{"formula": "dissociative (e,2e) ionization of gas-phase HfCl3(NH2) to NH2⁺ and neutral HfCl3", "xc": "CCSD(T)//ωB97X-D3(BJ)", "remark": "not checked against measurements", "thermochemical threshold Eth(0 K) [eV]": 15.75}